Simulation summary

tetragonal GaAl4N2P3 in #119, +1% [001] uniaxial strain
functional: DFT-HSE06
average lateral strain: -0.315 %

rhombohedral SrFeBi2O6 in #146, +2% [0001] uniaxial strain
functional: DFT-r2SCAN
average lateral strain: -0.537 %

Y2Co4Si3P in P4mm, -2% uniaxial strain along [110]
functional: DFT-r2SCAN
average lateral strain: 0.492 %

hexagonal CrN in #194, -3% [1-100] uniaxial strain
functional: DFT-r2SCAN
average lateral strain: 0.650 %